atomic N on CN-precovered Rh(111) (2.0 CN/nm²), periodic surface cell of 1.01 square nanometres; RPBE//rev-vdW-DF2 (remark: the same calculation in rev-vdW-DF2 missed its lab check on clean surfaces); formation energy relative to NH<sub>3</sub>(g) and H<sub>2</sub>(g): 0.83 eV; E<sub>ads</sub> − E<sub>ads</sub>(clean surface), positive if weaker: 0.06 eV
gamma-indium(II) selenide (#160), N on the Se site (N<sub>Se</sub>), at the 3a Wyckoff position with 3 In nearest neighbours, average distance 2.65 Å; HSE06 (remark: not checked against measurements); full width at half maximum of the emission band at 300 K for electron capture at charge 0: 0.23 eV
clean C54-TiSi<sub>2</sub>(001), F atom (bonded to C; F-C 1.34 Å; one of 2 alike) of intact adsorbed hexafluoroacetylacetone (enol), adsorbed at an areal density of 0.64/nm²; r²SCAN ΔSCF on r²SCAN+rVV10 geometries (remark: not checked against measurements; the thin slab distorts; the surface is metastable, as it has a lower form); core-level F 1s binding-energy shift (relative to F bonded to C in gaseous Hhfac, 1.34 Å from its heavy neighbour, after adding the adsorbate-free surface's work function): -1.94 eV; initial-state part of the F 1s shift (relative to F bonded to C in gaseous Hhfac, 1.34 Å from its heavy neighbour, after adding the adsorbate-free surface's work function): 0.01 eV; final-state (screening) part of the F 1s shift (relative to F bonded to C in gaseous Hhfac, 1.34 Å from its heavy neighbour, after adding the adsorbate-free surface's work function): -1.95 eV
gas-phase NbF<sub>4</sub>(NCO) fragmentation yielding NbF<sub>4</sub> and NCO; ωB97M-V//ωB97X-D3(BJ) (remark: not checked against measurements); bond cleavage energy at 0 K: 3.73 eV
polar Pca2₁ phase of Hf<sub>0.5</sub>Zr<sub>0.5</sub>O<sub>2</sub> with 3.12 cat.% Co and compensating vacancies on 1.56% of O sites, no applied stress, random alloy modelled by one Zr<sub>16</sub>Hf<sub>15</sub>CoO<sub>63</sub> SQS, single-domain, axis convention: 1 the longest axis, 3 parallel to P on the fluorite-referenced branch; PBEsol (remark: not checked against measurements); piezoelectric constant e<sub>33</sub>: -1.36 C/m2; piezoelectric constant e<sub>31</sub>: -1.48 C/m2; piezoelectric constant e<sub>32</sub>: -1.62 C/m2; piezoelectric constant e<sub>15</sub>: -0.23 C/m2; piezoelectric constant e<sub>24</sub>: 0.69 C/m2
the gas-phase dissociative electron attachment e⁻ + SiBr2I2 → SiBr2I⁻ + I; B2GP-PLYP-D3(BJ)//ωB97X-D3(BJ) (remark: not checked against measurements); thermochemical threshold at 0 K: -0.20 eV
W3CoB3 (Cmcm), r2SCAN structure, axes a < b < c; LAK + Boltzmann transport with a constant mean free path (remark: the same calculation in r2SCAN missed its lab check; the mean Hall coefficient's sign depends on the scattering that is assumed); ordinary low-field Hall coefficient R<sub>H</sub> for B ∥ a at 295 K (negative for electrons): 2.37 ×10⁻¹⁰ m³/C; low-field Hall coefficient R<sub>0</sub> for H ∥ b at T = 295 K: 3.08 ×10⁻¹⁰ m³/C; low-field ordinary Hall coefficient R<sub>H</sub> at 295 K for B ∥ c: -3.84 ×10⁻¹⁰ m³/C; 295 K ordinary Hall coeff. (low field, avg. over directions, − for electrons, + for holes): 0.537 ×10⁻¹⁰ m³/C
TaGa<sub>3</sub> intermetallic (#139); RPBE + Boltzmann transport with electron-phonon scattering (remark: the same calculation in r2SCAN missed its lab check); ρ<sub>ph</sub> along the a axis at 295 K: 32.5 μΩ·cm; ρ<sub>ph</sub> along the c axis at 295 K: 36.7 μΩ·cm; phonon-limited resistivity 3/Tr(σ) at 295 K: 33.8 μΩ·cm; phonon-limited electron mean free path at 295 K, calculated as ρλ divided by the phonon-limited resistivity: 10.0 nm
bare Ru(0001) versus amorphous SiO2 with 4.1 OH per nm², initial uptake of RuO4 after the inhibitor aniline (100 Pa; a full layer wherever it stays), precursor at 10 Pa; transition-state theory on r²SCAN+rVV10 (no better than guessing on published processes) (remark: this method missed its lab check on sticking probabilities; first steps on ideal surfaces, not a film's selectivity; one patch of a glass that a learned potential made; the limits are for a further step that takes 1 s or no time; the slab has a lower form; this approach missed its lab check on selectivity; uptake on Ru(0001) may be too high); lower bound on log10 of the ratio of uptake rates, Ru(0001) to SiO<sub>2</sub>, at 150 °C: 11.3; lower bound on log10 of the ratio of uptake rates, Ru(0001) to SiO<sub>2</sub>, at 250 °C: 10.0; lower bound on log10 of the ratio of uptake rates, Ru(0001) to SiO<sub>2</sub>, at 350 °C: 9.1; upper limit of the log10 uptake-rate ratio Ru(0001)/SiO<sub>2</sub> at 150 °C: 23.4; upper limit of the log10 uptake-rate ratio Ru(0001)/SiO<sub>2</sub> at 250 °C: 22.0; upper limit of the log10 uptake-rate ratio Ru(0001)/SiO<sub>2</sub> at 350 °C: 21.1
fluorine substituting for oxygen in amorphous InGaZnO<sub>4</sub> with a low density of 5.53 g/cm³, n-type limit (E<sub>F</sub> at the CBM), references ½F<sub>2</sub> and ½O<sub>2</sub>; HSE06 (relaxed in HSE06) (remark: a learned potential made the glass; not checked against measurements); standard deviation of the formation energy over sites, charge state +1: 0.39 eV
the aqueous cleavage of the Si-O bond of Si(OSiH3)3-OH (a cluster model of SiO2) by NH2OH (by its O), 3 further explicit waters, etchant at 1 mol/L, associative path; ωB97M-V/SMD//B3LYP-D4 (remark: this method missed its lab check; in ωB97M-V/SMD it lies below a neighboring minimum, so is no barrier from that side); G(TS2) − G(separated reactants) for H transfer at 25 °C: 71.3 kJ mol⁻¹
polar Pca2_1 Hf<sub>0.5</sub>Zr<sub>0.5</sub>O<sub>2</sub>(111) slab between the (0001) faces of two ruthenium electrodes shorted together, 6 cation planes thick, ordered alloy, hcp Ru strained to fit the film, abrupt single-domain model, polarization counted from cubic fluorite, with Nb in place of all the outermost cations and 1/2 O added for each outermost cation at its top interface, polarized toward the top interface; r²SCAN+rVV10 (remark: the same calculation in HSE06 missed its lab check; the film became distorted at an interface); φ<sub>Bn</sub> at the interface where P points from the electrode into the film: 1.93 eV; E<sub>C</sub> − E<sub>F</sub> at the interface that the polarisation points towards: 1.79 eV; depth of the valence-band maximum below the electrode Fermi level (P away from the interface): 2.72 eV; hole SBH at the interface on the head side of the polarization vector: 2.86 eV
reaction of HCl with Ga(OH)<sub>2</sub>(H<sub>2</sub>O)–NH<sub>2</sub> (model compound for GaN) that cleaves the Ga–N linkage in aqueous solution, 3 additional explicit water molecules, 1 M preassociated etchant, incoming ligand binds to the metal first; ωB97M-V/C-PCM//B3LYP-D4 (remark: this method missed its lab check; the change with temperature is unreliable; the metal has fewer neighbors than in many solids, so may react far more easily than its film; the metal may hold too few waters; ωB97M-V's barriers on metals are below measured ones); log10 of the reaction rate per bond in 1/s from the Eyring equation at 80 °C with the preassociated etchant complex at 1 M: 7.6
bare W(110) slab, reaction MoCl5 → MoCl4* + Cl* at a full inhibitor layer of 1,3-dimethylimidazol-2-ylidene (bound by IMe → C5H7N2* + ½ H2; 3.4 per nm²), in-plane cell area 1.48 nm², pressure of the gas 10 Pa; transition-state theory on rev-vdW-DF2//r²SCAN+rVV10 (remark: not checked against measurements; an unconfirmed saddle; the inhibitors move aside, over an unknown barrier; with estimated vibrations); log10 of the reverse rate constant in s⁻¹ at 400 °C: 9.6; log10 of the forward turnover frequency in s⁻¹ at 400 °C, neglecting the reverse reaction: 4.1
an isolated pair of neutral K and Pt atoms, lowest electronic state found, head-on collision, by centre-of-mass energy; scalar-relativistic PBE0 (remark: not checked against measurements); classical turning point at 300 eV: 0.851 Å; classical turning point at 1000 eV: 0.621 Å; classical turning point at 3000 eV: 0.4388 Å
beta-Si3N4 (P63/m), B on Si's site next to C on N's site, charge +2, C1 symmetry, local vibrational mode: the 3rd highest of 3; RPBE at r²SCAN's lattice (remark: may lie within the host's longitudinal optical band); mode frequency (harmonic): 1136 1/cm